DFT results

According to optPBE-vdW, TiGeO₄ (I4̄, tetragonal) (remark: doubtful: it includes the strain energy of another functional's geometry) has a heat of formation of -2.42 eV/atom.